First-principles data

Pd2AgCu3 [I4/mmm], I4/mmm order with 67% unlike pairs | HSE06 hybrid DFT | computed band gap Eg: 0.00 eV
Sc4PtNi2Sn [R-3m] | HSE06 hybrid DFT | computed band gap Eg: 0.00 eV
Hf2MoSiC4 [P3m1], P3m1 order with 30% unlike pairs | SOGGA11 | N(E) within ~0.4 eV of EF: 0.345 states/eV per atom
MoWZr2S8 [P3m1] | GFN1-xTB (tight binding) (remark: doubtful: it relaxed to a cell whose proportions differ from the given one's by over 8%) | volume per atom: 19.2 Å3/atom
Hf3S4Te2 [C2/m] | HSE06+D3(BJ) | formation enthalpy: -1.54 eV/atom
MnMoRh2 [P4/mmm] | SevenNet-l3i5 (machine-learned potential) (remark: not the ground state) | c44: 117.1 GPa | Poisson's ratio (Voigt–Reuss–Hill average): 0.349 | aggregate compressional wave velocity VP: 4.985 km/s | transverse sound velocity vt of the polycrystalline aggregate: 2.401 km/s | Debye temperature derived from elastic moduli: 331.8 K
TlH2N [P21/m] | mBJ | computed band gap Eg: 1.39 eV
C5FeSe5 [C2/c] | r2SCAN+rVV10 | minimum distance from C to its nearest neighbors: 1.681 angstrom | maximum distance from C to its first-shell neighbors: 1.787 angstrom
Zn3N2 [R-3c] | r2SCAN meta-GGA | volume per atom: 11.3 Å3/atom
NiCu2Al4 [Cmmm], on the lattice of IrCu2Al4 | r2SCAN meta-GGA | compression modulus: 107 GPa
K2CdSiSe4 [I-42m] | MS0 | hole eff. mass (directional harmonic avg.): 1.378 m₀
D024 TiPt3 [P63/mmc], +2.25% shear strain between [0001] and [11-20] | r2SCAN meta-GGA | N(E) within ~0.4 eV of EF: 0.500 states/eV per atom | energy difference ΔE with respect to the unstrained lattice: 2.266 meV/atom | shear stress: 2.107 GPa